Simulation summary

When TiNbMo2O6 (space group R3, #146) is calculated with r²SCAN, the near-Fermi-level density of states (DOS, window half-width ≈ 0.2 eV) is 0.197 states/eV per atom and the max. atomic spin moment ms is 1.848 Bohr magnetons.
When Ca3Ag2Al (space group P4/mmm, #123) is calculated with revTPSS, the near-Fermi-level density of states (DOS, window half-width ≈ 0.2 eV) is 0.658 states/eV per atom.